DFT results

optB88-vdW//rev-vdW-DF2 gives *Al(CH3)3F → *Al(CH3)3 + *F over Mo(321) (remark: the same calculation in rev-vdW-DF2 missed its lab check; a bond is so stretched that an adsorbate may be little more than its pieces; only an estimate, as no saddle converged) an activation barrier from the adsorbed reactant of 0.36 eV.

r2SCAN+rVV10 gives the reaction Si-O + H2O → Si-OH + H-O of one molecule with one Si-O bond in amorphous SiO2 of low density (at one 1.63 Å bond picked as typical, with the attacked Si bonded to 4 O, and the leaving O to 2 Si at an angle of 136° to the bond, with the molecule beside it, before it reacts) (remark: the glass is a bond-switching model) a distance from the attacked Si to the leaving O of 1.63 Å, a distance from the attacked Si to the molecule's O of 3.32 Å, a distance from the molecule's O to the transferred H of 0.97 Å and a distance from the leaving O to the transferred H of 2.97 Å.

RPBE//r2SCAN+rVV10 gives the reaction HfH* + F* + H2(g) → HfH2* + HF(g) at a top Hf atom (originally bonded to 5 F and 1 O) on amorphous HfO2 with 6.7 F per nm² (1.19 nm² cell) (remark: not checked against measurements; one patch of a glass that a learned potential made; the surface is metastable, as it has a lower form) a reaction energy of the ligand's uptake of 1.75 eV.

r2SCAN ΔSCF on r2SCAN+rVV10 geometries predicts that a surface O atom (bonded to 3 Zn, and to Si of the adsorbate; 0.2 Å above the adsorbate-free surface's top heavy atom) beside the adsorbed product of the step SiMe3(NMe2) → SiMe3* + NMe2* on bare (10-10) facet of hexagonal wurtzite ZnO (adsorption density 0.75 nm⁻²) (remark: its lab check passed, but had no case like this; the product may have lower forms) has a core-level O 1s binding energy (from the vacuum level of the adsorbate-free surface, calibrated to one measured line) of 536.55 eV, a core-level O 1s binding-energy shift (relative to the substrate's own line) of 1.08 eV, an initial-state part of the O 1s shift (relative to the substrate's own line) of 0.65 eV and a final-state (screening) part of the O 1s shift (relative to the substrate's own line) of 0.43 eV.

PBE0-D3(BJ) gives the gas-phase reaction BCl3 + H2S → BCl2(SH) + HCl a magnitude of the transition state's imaginary frequency of 778 cm-1, a S-H distance in the transition state (breaking bond) of 1.679 Å, a B-Cl distance in the transition state (breaking bond) of 2.161 Å, a Cl-H distance in the transition state (forming bond) of 1.514 Å and a B-S distance in the transition state (forming bond) of 1.947 Å.

DFT-r2SCAN predicts that interstitial Ir in β-Si3N4 [P63/m] (charge -1) (remark: such values missed their lab check) has an initial-state N 1s binding-energy shift from the perfect crystal (one atom 2.2 Å from the defect's centre) of 0.20 eV, an initial-state N 1s binding-energy shift from the perfect crystal (one atom 2.3 Å from the defect's centre) of 0.41 eV, an initial-state N 1s binding-energy shift from the perfect crystal (mean over 2 atoms 2.8 Å from the defect's centre) of -1.08 eV, an initial-state N 1s binding-energy shift from the perfect crystal (one atom 2.9 Å from the defect's centre) of -0.14 eV, an initial-state N 1s binding-energy shift from the perfect crystal (one atom 3.0 Å from the defect's centre) of -0.41 eV and an initial-state N 1s binding-energy shift from the perfect crystal (one atom 3.1 Å from the defect's centre) of -0.41 eV.

HSE06 on r2SCAN geometries gives a Ga atom (bonded to 4 O at 1.81 to 1.90 Å) in amorphous InGaZnO4 of low density (5.53 g/cm³) (defect-free, quenched sample 8) (remark: such values missed their lab check; a learned potential made the glass) a quadrupole coupling C_Q of ⁷¹Ga of 19.5 MHz.

r2SCAN+rVV10//rev-vdW-DF2 predicts that Ir(211) with adsorbed CH4 (remark: the same calculation in rev-vdW-DF2 missed its lab check on binding energies) has a harmonic free energy of adsorption at 10 Pa (200 °C) of 0.54 eV, a harmonic free energy of adsorption at 10 Pa (300 °C) of 0.72 eV and a harmonic free energy of adsorption at 10 Pa (400 °C) of 0.90 eV.

HSE06 ΔSCF on r2SCAN geometries predicts that nitrogen replacing oxygen next to a gallium self-interstitial in β-gallium oxide (charge +2, on the Ga site with 4 O at 1.84 to 1.87 Å and the O site with 3 Ga at 1.84 to 1.94 Å, atom: O with 4 Ga at 1.89 to 2.07 Å, 2.0 Å from the defect) (remark: such values missed their lab check) has a core-level O 1s binding-energy shift (relative to the same site in the perfect crystal) of 1.27 eV and a core-level O 1s binding-energy shift (relative to the mean over O's sites in the perfect crystal) of 1.04 eV.

ωB97X-D3(BJ) gives gaseous ZrOF⁺ (singlet, cation of: fluorooxozirconium) a Hirshfeld charge on the Zr atom of 1.54 e, a Hirshfeld charge on the O atom of -0.33 e and a Hirshfeld charge on the F atom of -0.20 e.

rev-vdW-DF2 on r2SCAN+rVV10 geometries gives the reaction Al-O + H2O → Al-OH + H-O of one molecule with one Al-O bond in amorphous-phase HfAl2O5 (one representative site: d(Al–O) = 1.75 Å, attacked Al neighbors 4 O, leaving O neighbors 1 Al + 2 Hf, ∠Al–O–X = 96°, 126° from this bond) (remark: not checked against measurements; a learned potential made the glass; other bonds change too; the search is unsure in glasses with a metal; includes a lasting rearrangement of the glass) an energy of the molecule beside the bond before it reacts (relative to the free gas and the empty glass) of 0.56 eV.

DFT (LDA) gives Gd-doped wurtzite AlN with Gd on 33.3% of cation sites ((0001) thin film under 0% biaxial strain, one quasirandom Al32Gd16N48 supercell) (remark: not checked against measurements) a static permittivity perpendicular to c (at fixed strain) of 11.20 and a static permittivity along c (at fixed strain) of 14.17.